Simulation summary

crystal	space group	case	observed	method	remark	result
tungsten dioxide (WO₂)	P2₁, No. 4	-	WO2 (monoclinic, P21/c): density 10.8 g/cm³ (298 K)	HSE	-	calculated minimum direct energy gap 1.36 eV; theoretical density 11.07 g/cm^3; decomposition energy (negative if stable) 6 meV per atom
SrCdTaN3	Cc	-	-	HSE	-	calculated band gap 2.97 eV
TiRu₂O₆(100)	P2₁2₁2, No. 18	-	-	r²SCAN	-	surface formation energy 1.43 J m-2
SrCu₄Zn₂(011)	Pnma, No. 62	-	-	r²SCAN	-	electron work function 2.94 eV
ZnHf₂Zr₃Ta₂O₁₆(4̄11)	P1̄, No. 2	-	-	r²SCAN	-	surface formation energy 1.29 J m-2
PdSiS	P2₁3, No. 198	-	-	r2SCAN+rVV10	-	calculated band gap 0.75 eV
scandium aluminate perovskite	-	-	-	DD-r2SCANH	-	lowest direct band-to-band transition energy minus band gap in DD-r2SCANH 0.17 eV
A-type neodymium oxide	-	-	density 7.24 g/cm³ (hexagonal, 298 K)	r²SCAN	-	theoretical density 7.23 g/cm^3; decomposition energy (negative if stable) 6 meV per atom
Cu₂Be₅SiO₈	P2/m, No. 10	temperature: 300, grain: 20	-	r2SCAN+U	-	largest principal value of the r2SCAN+U BTE lattice thermal conductivity tensor at 300 K 14.21 W/m·K; average lattice thermal conductivity of the isotopically pure crystal at 300 K (BTE, r2SCAN+U) 13.43 W/m·K; r2SCAN+U BTE 4ph share of heat-carrying phonon scattering at T = 300 K 18.7 %; phonon mean free path at 50% cumulative lattice thermal conductivity at 300 K (BTE, r2SCAN+U) 39.1 nm; a-axis lattice thermal conductivity κ_lat at 300 K (r2SCAN+U, phonon BTE) 14.17 W/m·K; lattice thermal conductivity along the b axis at 300 K (BTE, r2SCAN+U) 13.91 W/m·K
GaAlP2	I-42d	-	-	r²SCAN	-	formation enthalpy -0.63 eV atom⁻¹
BaPbZrPoO₆(001)	C2/c, No. 15	-	-	r²SCAN	perhaps lowered by a distortion	surface formation energy 0.57 J m-2
NaMgN	R3m, No. 160	-	-	r2SCAN+rVV10	-	volume 15.1 Å³/atom
Cu₃Ta₇O₁₉	P1̄, No. 2	-	-	r2SCAN+U, harmonic	-	softest zone-centre optic mode frequency (r²SCAN+U, negative when imaginary) -21 cm-1; highest zone-centre mode frequency from r²SCAN+U, neglecting LO–TO splitting 946 cm-1; lowest phonon frequency at cell-doubling wave vectors (r2SCAN+U, negative if imaginary) -12 cm-1; largest imaginary phonon frequency (r2SCAN+U, reported as negative, 0 if none) -21 cm-1; highest r2SCAN+U phonon frequency 1002 cm-1
Nb₅V₄O₁₂	Pm, No. 6	-	-	r2SCAN+U	-	formation enthalpy -2.49 eV atom⁻¹
YMn₂H	C2/m, No. 12	double counting: fixed, bands: r2scan, kelvin: 600, wavelength: 5000	-	r2SCAN+DMFT at 600 K with a fixed double counting	-	calculated paramagnetic-state gap in the dynamical mean-field theory calculation of optical properties 0.0 eV; 5000 nm optical reflectivity within DMFT 81 %; absorption coefficient at a wavelength of 5000 nm from dynamical mean-field theory 23.4 per μm; conductivity spectral weight from 0 to 0.5 eV in DMFT, normalised to its band-theory value 76 %; α_sol (flat surface, DMFT) 41 %; daylight transmittance of a 10 nm film of the metal from dynamical mean-field theory 29 %
Pd₂Ga₃Ge	P4̄m2, No. 115	-	-	r²SCAN	-	theoretical density 7.79 g/cm^3; decomposition energy (negative if stable) 72 meV per atom; E_coh per atom 3.81 eV atom⁻¹; density of states at the Fermi energy 0.33 per eV per atom